DFT results

When TaRe in Pm-3m is calculated with r2SCAN, the formation enthalpy is -0.51 eV/atom.
When In$_6$S$_7$ in P2$_1$/m is calculated with r2SCAN+rVV10, the formation enthalpy is -0.72 eV/atom.
We ran r2SCAN on In$_2$BaTe$_2$Se$_2$ in Cccm and found that its formation enthalpy is -1.11 eV/atom.
We ran r2SCAN on Pd$_2$Mg$_4$Ca in P4$_2$/mnm and found that its formation enthalpy is -0.47 eV/atom.
When BaGeN in P4/nmm is calculated with r2SCAN, the formation enthalpy is -0.59 eV/atom.
We ran r2SCAN on Sc$_4$Ba$_3$O$_9$ in R$\bar{3}$ and found that its formation enthalpy is -3.52 eV/atom.
We ran r2SCAN+rVV10 on CuKSe$_4$ in P2$_1$2$_1$2$_1$ and found that its formation enthalpy is -0.48 eV/atom.
We ran r2SCAN on Ga$_3$Ge in Fm$\bar{3}$m and found that its formation enthalpy is 0.27 eV/atom.
We ran r2SCAN+rVV10 on FeIn3 in P42/mnm and found that its formation enthalpy is 0.06 eV/atom.
When Fe6Ge2B in P-62m is calculated with r2SCAN, the formation enthalpy is -0.11 eV/atom.
When CdLaCsTe$_3$ in Cmcm is calculated with HSE06+D3, the formation enthalpy is -1.32 eV/atom.
We ran HSE06+D3 on BeHg$_3$Se$_4$ in I$\bar{4}$2m and found that its formation enthalpy is -0.42 eV/atom.
When CoFe$_4$ in I4/mmm is calculated with OFR2, the formation enthalpy is -0.05 eV/atom.
When GeNb$_2$Te$_4$ in P2$_1$/c is calculated with r2SCAN+rVV10, the formation enthalpy is -0.55 eV/atom.
We ran r2SCAN on SrNi10Bi6 in Pnma and found that its formation enthalpy is 0.07 eV/atom.
We ran r2SCAN on InBaP in Pnma and found that its formation enthalpy is -0.96 eV/atom.
We ran r2SCAN+U on Ca12Fe8Zr7Si5O48 in P-1 and found that its formation enthalpy is -3.09 eV/atom.
We ran r2SCAN+rVV10 on SnZnLi$_2$S$_4$ in Pmn2$_1$ and found that its formation enthalpy is -1.05 eV/atom.
We ran r2SCAN+rVV10 on Sb4Te5Se in P2/m and found that its formation enthalpy is -0.16 eV/atom.
We ran r2SCAN on Nb$_3$B$_2$ in P4/mbm (NSP calculation) and found that its formation enthalpy is -0.71 eV/atom.
We ran r2SCAN on ReCrV$_2$ in Fm$\bar{3}$m and found that its formation enthalpy is -0.25 eV/atom.
We ran r2SCAN on BeCa$_2$N$_2$ in I4/mmm and found that its formation enthalpy is -1.15 eV/atom.
When InZnLiF$_6$ in P321 is calculated with r2SCAN+rVV10, the formation enthalpy is -2.84 eV/atom.
When Ba3SnN in Imma is calculated with r2SCAN, the formation enthalpy is -0.68 eV/atom.